Simulation summary

crystal; symmetry; system; method; result; expt.
NaLiSb2Se4; #11; 2 + 2 superlattice; r2SCAN; "volumetric mass density 4.817 g cm⁻³; unit-cell edge length a 8.257 angstrom; b-axis length 5.757 angstrom; c 8.548 angstrom; interaxial angle β in the conventional cell 90.97 °; average bond length from Li to its 6 closest atoms 2.961 angstrom"; -
LaYSc2O6; P-3m1; 1 + 1 superlattice; PBE; "volumetric mass density 4.738 g cm⁻³; avg. NN distance r_NN 2.126 angstrom; unit-cell edge length a 3.677 angstrom; c 12.39 angstrom; average bond length from Y to its 6 closest atoms 2.330 angstrom; average bond length from La to its 6 closest atoms 2.404 angstrom"; -
Ni7Sn2Si2; P3m1; 2 + 2 superlattice; PBE; "volumetric mass density 7.919 g cm⁻³; avg. NN distance r_NN 2.362 angstrom; unit-cell edge length a 4.094 angstrom; c 10.17 angstrom; average bond length from Sn to its 8 closest atoms 2.602 angstrom; average bond length from Si to its 8 closest atoms 2.514 angstrom"; -
La4Sb2F4BrCl; Pmm2; 2 + 2 superlattice; PBE; "volumetric mass density 5.970 g cm⁻³; avg. NN distance r_NN 2.760 angstrom; unit-cell edge length a 4.368 angstrom; b-axis length 17.51 angstrom; c 7.204 angstrom; average bond length from Cl to its 9 closest atoms 3.146 angstrom"; -
MgZnO2; P3m1; -; PBEsol; "volumetric mass density 4.260 g cm⁻³; avg. NN distance r_NN 1.973 angstrom; unit-cell edge length a 3.267 angstrom; c 5.131 angstrom; average bond length from Mg to its 4 closest atoms 1.971 angstrom"; -
Sr; Fm-3m; -; PBEsol; "volumetric mass density 2.807 g cm⁻³; avg. NN distance r_NN 4.185 angstrom; unit-cell edge length a 5.919 angstrom; average bond length from Sr to its 12 closest atoms 4.185 angstrom"; density = 2.54 g/cm³ (given as specific gravity), a = 6.085 Å (α, cF4)
chalcopyrite silver aluminum selenide; -; -; PBE; "volumetric mass density 4.811 g cm⁻³; avg. NN distance r_NN 2.488 angstrom; unit-cell edge length a 6.028 angstrom; c 11.12 angstrom; average bond length from Ag to its 4 closest atoms 2.676 angstrom"; density = 5.07 g/cm³ (chalcopyrite, X-ray), a = 5.96, c = 10.76 Å (chalcopyrite, 298 K)
Ag2Cu2NiPdSn2; #6; 2 + 2 superlattice; PBEsol; "volumetric mass density 10.09 g cm⁻³; avg. NN distance r_NN 2.696 angstrom; unit-cell edge length a 5.531 angstrom; b-axis length 4.462 angstrom; c 9.940 angstrom; interaxial angle β in the conventional cell 90.66 °"; -
ZnCdTe2; #115; -; PBEsol; "volumetric mass density 5.805 g cm⁻³; avg. NN distance r_NN 2.685 angstrom; unit-cell edge length a 4.429 angstrom; c 6.315 angstrom; average bond length from Zn to its 4 closest atoms 2.648 angstrom"; -
AlGaSb2; #156; -; PBEsol; "volumetric mass density 4.897 g cm⁻³; avg. NN distance r_NN 2.653 angstrom; unit-cell edge length a 4.325 angstrom; c 7.121 angstrom; average bond length from Al to its 4 closest atoms 2.659 angstrom"; -
Cr2RhCo; #225; -; PBEsol; "volumetric mass density 9.030 g cm⁻³; avg. NN distance r_NN 2.513 angstrom; unit-cell edge length a 5.804 angstrom; average bond length from Cr to its 8 closest atoms 2.513 angstrom"; -
CdMgZn2Se4; P3m1; -; PBEsol; "volumetric mass density 4.893 g cm⁻³; avg. NN distance r_NN 2.484 angstrom; unit-cell edge length a 4.108 angstrom; c 13.54 angstrom; average bond length from Se to its 4 closest atoms 2.526 angstrom"; -
Ba2AsPBr2; #1; 1 + 1 superlattice; PBEsol; "volumetric mass density 4.616 g cm⁻³; avg. NN distance r_NN 2.785 angstrom; unit-cell edge length a 4.871 angstrom; b-axis length 5.365 angstrom; c 8.646 angstrom; average bond length from As to its 2 closest atoms 2.736 angstrom"; -
B2PSb; R3m; -; PBEsol; "volumetric mass density 4.952 g cm⁻³; avg. NN distance r_NN 2.026 angstrom; unit-cell edge length a 3.452 angstrom; c 16.99 angstrom; average bond length from P to its 4 closest atoms 2.042 angstrom"; -
HfZrTiSnO8; #3; 1 + 1 superlattice; PBEsol; "volumetric mass density 5.857 g cm⁻³; avg. NN distance r_NN 2.000 angstrom; unit-cell edge length a 5.540 angstrom; b-axis length 5.546 angstrom; c 5.887 angstrom; interaxial angle β in the conventional cell 117.8 °"; -
A15 Nb3Ir; -; -; PBE; "volumetric mass density 11.35 g cm⁻³; avg. NN distance r_NN 2.659 angstrom; unit-cell edge length a 5.165 angstrom; average bond length from Ir to its 12 closest atoms 2.887 angstrom"; density = 11.52 g/cm³, a = 5.134 Å (A15)
Ni2SeTe; #187; -; PBE; "volumetric mass density 7.876 g cm⁻³; avg. NN distance r_NN 2.570 angstrom; unit-cell edge length a 3.880 angstrom; c 5.238 angstrom; average bond length from Ni to its 8 closest atoms 2.601 angstrom"; -
Ga6As4BiSb; #115; 1 + 1 superlattice; PBE; "volumetric mass density 5.523 g cm⁻³; avg. NN distance r_NN 2.551 angstrom; unit-cell edge length a 4.206 angstrom; c 17.82 angstrom; average bond length from Bi to its 4 closest atoms 2.711 angstrom; average bond length from Sb to its 4 closest atoms 2.645 angstrom"; -
SnPtSe2S2; #8; 1 + 1 superlattice; rev-vdW-DF2; "volumetric mass density 6.598 g cm⁻³; avg. NN distance r_NN 2.491 angstrom; unit-cell edge length a 12.89 angstrom; b-axis length 3.720 angstrom; c 6.430 angstrom; interaxial angle β in the conventional cell 119.0 °"; -
zinc-blende GaN; F-43m; -; PBE; "volumetric mass density 5.907 g cm⁻³; avg. NN distance r_NN 1.970 angstrom; unit-cell edge length a 4.549 angstrom; average bond length from Ga to its 4 closest atoms 1.970 angstrom"; density = 6.095 g/cm³ (zincblende), a = 4.52 Å (3C, 298 K)
FeNiB2; #31; -; PBE; "volumetric mass density 7.140 g cm⁻³; avg. NN distance r_NN 1.967 angstrom; unit-cell edge length a 3.072 angstrom; b-axis length 5.200 angstrom; c 3.964 angstrom; average bond length from Ni to its 7 closest atoms 2.167 angstrom"; -
TiGeO4; #51; 2 + 2 superlattice; PBEsol; "volumetric mass density 4.637 g cm⁻³; avg. NN distance r_NN 1.901 angstrom; unit-cell edge length a 3.745 angstrom; b-axis length 3.692 angstrom; c 9.556 angstrom; average bond length from Ge to its 6 closest atoms 1.899 angstrom"; -
LaThZn4; #51; 2 + 2 superlattice; r2SCAN; "volumetric mass density 7.971 g cm⁻³; avg. NN distance r_NN 2.810 angstrom; unit-cell edge length a 7.916 angstrom; b-axis length 3.635 angstrom; c 9.157 angstrom; average bond length from Th to its 14 closest atoms 3.258 angstrom"; -
InAlP2; #115; -; PBEsol; "volumetric mass density 3.725 g cm⁻³; avg. NN distance r_NN 2.419 angstrom; unit-cell edge length a 4.005 angstrom; c 5.662 angstrom; average bond length from Al to its 4 closest atoms 2.383 angstrom"; -